Simulation summary

With HSE06, we obtain for V_O with 2 added H near the a-Al2O3/a-InGa3Zn2O8 interface (1.1 Å into the a-InGa3Zn2O8 from interface 1) (remark: one site in one model; one charge is only metastable; includes a wider rearrangement of the stack; this method missed its lab check) a (+2/+1) charge transition level above the VBM of amorphous InGa3Zn2O8 of 5.68 eV.
Calculations on an O vacancy with added S near the interface of amorphous HfO2 on amorphous InGa3Zn2O8 (0.2 Å into the amorphous HfO2 from interface 1) with HISS (remark: one site in one model; one charge is only metastable; the glass itself may hold the carrier; includes a wider rearrangement of the stack; the same calculation in HSE06 missed its lab check) yield a (+2/+1) charge transition level above the VBM of amorphous InGa3Zn2O8 of 4.12 eV.